Simulation summary

We ran r²SCAN on triclinic Mn2Al13 [P-1, triclinic] and found that its K_0 is 86 GPa.
When monoclinic Ca3La12Ni5N15 [P2, monoclinic] is calculated with r²SCAN, the K_0 is 117 GPa.
When trigonal CeYPaO6 [P3m1, trigonal] is calculated with r²SCAN, the K_0 is 195 GPa.
When Zr6ZnO [P-1] is calculated with r²SCAN, the K_0 is 112 GPa.
We ran r2SCAN+U on orthorhombic FeMoF6 [Pmn21, orthorhombic] and found that its K_0 is 30 GPa.
We ran r²SCAN on cubic Co2Rh [Fd-3m, cubic] and found that its K_0 is 231 GPa.
Experiment gives ThN (Fm-3m) a bulk modulus of 175 GPa (298 K). When hexagonal ThN [P63/mmc, hexagonal] is calculated with r²SCAN, the K_0 is 156 GPa.
We ran r²SCAN on tetragonal NaCaAs [P4/nmm, tetragonal] and found that its K_0 is 41 GPa.
We ran r²SCAN on monoclinic CeFeC2 [Cc, monoclinic] and found that its K_0 is 142 GPa.
When rhombohedral HfSnN2 [R3m, rhombohedral] is calculated with r2SCAN+rVV10, the K_0 is 63 GPa.
When Mg4GeSiO8 [F-43m] is calculated with r²SCAN, the K_0 is 183 GPa.
When triclinic LiLa3HfTiO9 [P-1, triclinic] is calculated with r²SCAN, the K_0 is 122 GPa.
We ran r²SCAN on hexagonal Y2BiSe [P63/mmc, hexagonal] and found that its K_0 is 68 GPa.
We ran r²SCAN on tetragonal Hf2TiNbGa2 [P42/mmc, tetragonal] and found that its K_0 is 136 GPa.
When monoclinic Cs4Mn3(AsF6)F9 [P21/m, monoclinic] is calculated with r2SCAN+U, the K_0 is 26 GPa.
We ran r²SCAN on orthorhombic ordered Mg0.5Zn2.5Ir [Amm2, orthorhombic] and found that its K_0 is 143 GPa.
When hexagonal Pr3Lu3CrSbTe [P-62m, hexagonal] is calculated with r²SCAN, the K_0 is 55 GPa.
We ran r2SCAN+U on orthorhombic AlV2O4 [P212121, orthorhombic] and found that its K_0 is 174 GPa.
When SrMnN2 [P21] is calculated with r²SCAN, the K_0 is 114 GPa.
When cubic Sc6Ni8Ru8Si7 [Fm-3m, cubic] is calculated with r²SCAN, the K_0 is 182 GPa.
We ran r²SCAN on rhombohedral LiTi2VN4 [R-3m, rhombohedral] and found that its K_0 is 188 GPa.
We ran r²SCAN on orthorhombic Mn3Al2B3 [Cmcm, orthorhombic] and found that its K_0 is 134 GPa.
When Co4H [Pm-3m] is calculated with r²SCAN, the K_0 is 207 GPa.
We ran r²SCAN on rhombohedral CaTi(BO3)2 [R-3, rhombohedral] and found that its K_0 is 132 GPa.
When orthorhombic CuZnGaS3 [C2221, orthorhombic] is calculated with r²SCAN, the K_0 is 83 GPa.
We ran GGA-PBEsol on tetragonal TaV3Al12 [P42/mnm, tetragonal] and found that its K_0 is 130 GPa.
We ran r2SCAN+rVV10 on rhombohedral LiAsF6 [R-3, rhombohedral] and found that its K_0 is 29 GPa.
In experiments on MgSiO3 (GdFeO3-type perovskite, Pnma), the bulk modulus is 254 GPa (isothermal, from high-pressure compression). We ran r²SCAN on monoclinic MgSiO3 [C2/m, monoclinic] and found that its K_0 is 180 GPa.
We ran r2SCAN+U+rVV10 on hexagonal Cu3FeRh4O9 [P-6m2, hexagonal] and found that its K_0 is 199 GPa.
When LiAsSe2 [Cc] is calculated with r²SCAN, the K_0 is 22 GPa.
When tetragonal Mn17Co10SnSi8 [I4/mmm, tetragonal] is calculated with r²SCAN, the K_0 is 152 GPa.
When Cs2Se2O7 [C2/c] is calculated with r²SCAN, the K_0 is 18 GPa.